Simulation summary

DFT (r2SCAN) gives MgMnAlS4 [Imma, #74] (remark: elastically unstable) an elastic constant (C66) of -14.8 GPa.
DFT (r2SCAN) predicts that the 197Au Mössbauer resonance in Sc5AuZn4 [P4/mmm, #123] has a quadrupole splitting (Au) of -1.10 mm/s, a field gradient Vzz (Au) of -10.4 ×10²¹ V/m² and a field gradient's asymmetry (Au) of 0.00.